According to DD-r2SCANH, the Li-Nb-Fe-Sn compound LiNbFeSn (F-43m, #216) has a calculated VBM–CBM gap of 1.00 eV.